First-principles data

According to r2SCAN+rVV10, Rb11O5Br (C2/m) has a theoretical direct band gap of 0.83 eV.

At the hybrid DFT (HSE06) level, WHCl6 (P-1) shows a theoretical direct band gap of 1.40 eV.

According to DFT (r2SCAN), ordered K1.5Li0.5CrO4 (P-3m1) has a theoretical direct band gap of 3.25 eV.

As measured, Si3N4 (Fd-3m) has a band gap of 5.05 eV (γ, spinel) and a band gap of 5.05 eV (γ, spinel, direct). According to hybrid DFT (HSE06), gamma-silicon nitride (Fd-3m) has a theoretical direct band gap of 4.79 eV and a theoretical band gap including spin-orbit coupling of 4.75 eV.

At the hybrid DFT (HSE06) level, LiScGeS3 (P2_1/m) shows a theoretical direct band gap of 1.92 eV and a theoretical band gap including spin-orbit coupling of 1.83 eV.

At the hybrid DFT (HSE06) level, SnPo (R3m) shows a theoretical direct band gap of 0.22 eV and a theoretical band gap including spin-orbit coupling of 0.00 eV.

According to hybrid DFT (HSE06), Li2GaBS4 (I-4) has a theoretical direct band gap of 4.02 eV and a theoretical band gap including spin-orbit coupling of 4.01 eV.

At the r2SCAN+U level, MgFe4(PO4)4 (P-1) shows a theoretical direct band gap of 1.22 eV.

At the hybrid DFT (HSE06) level, NiSnTeO6 (P-31c) shows a theoretical direct band gap of 2.32 eV and a theoretical band gap including spin-orbit coupling of 2.31 eV.

As measured, In0.5Ga0.5As (alloy, F-43m) has a band gap of 0.72 eV (polycrystal, 300 K, direct, n = 5e16 to 2.5e18 cm-3, photoconductivity). According to hybrid DFT (HSE06), CuAu-type In0.5Ga0.5As has a theoretical direct band gap of 0.71 eV, a theoretical band gap including spin-orbit coupling of 0.58 eV and a theoretical direct gap E_g,dir with spin-orbit coupling included of 0.58 eV.

At the hybrid DFT (HSE06) level, Li4Ca2ThAs4 (Immm) shows a theoretical direct band gap of 0.97 eV, a theoretical band gap including spin-orbit coupling of 0.58 eV and a theoretical direct gap E_g,dir with spin-orbit coupling included of 0.91 eV.

At the r2SCAN+rVV10 level, SeS2 (selenium disulfide) (P1) shows a theoretical direct band gap of 2.27 eV.